First-principles data

LDA gives the neutral H_i defect in Mg2 P1 Ru2 [C2/m, monoclinic] (30-site supercell) a DOS near EF (about ±0.4 eV) of 0.358 states/eV per atom.

HSE06 gives the (001) face of monoclinic europium(II) iodide (7.7 Å thick film) a max. atomic spin moment ms of 6.984 μB.